DFT results

1. monoclinic Th$_{2}$AsON (P2/m, #10): HSE06 hybrid DFT heat of formation -2.43 eV per atom
2. tetragonal MgLi$_{2}$Cl$_{4}$ (I$\bar{4}$, #82): DFT (PBE) heat of formation -1.85 eV per atom
3. Nd2Mg3Te5 (P3m1): r2SCAN+rVV10 heat of formation -1.22 eV per atom
4. CaSnN2 (No. 194): r2SCAN meta-GGA heat of formation -0.56 eV per atom
5. Ag3TaSe4 (I-42m): vdW-DF-cx heat of formation -0.31 eV per atom
6. monoclinic RuLuCa$_{2}$O$_{6}$ (P2$_{1}$/c, #14): r2SCAN meta-GGA heat of formation -2.74 eV per atom
7. orthorhombic Re$_{2}$TaB$_{6}$ (Cmcm, #63): DFT (PBE) heat of formation -0.41 eV per atom
8. monoclinic CeAs$_{5}$ (P2$_{1}$/m, #11): r2SCAN meta-GGA heat of formation -0.54 eV per atom